First-principles data

Task: estimate the r²SCAN result for Sc2FePt3Si4 (P-4m2, No. 115).
Answer: mean spins with what they induce (Fe) 2.13 μB

Q: What does r²SCAN give for orthorhombic LaFeO3 (Pnma, No. 62)?
A: The mean spins with what they induce (Fe) is 4.7 μB.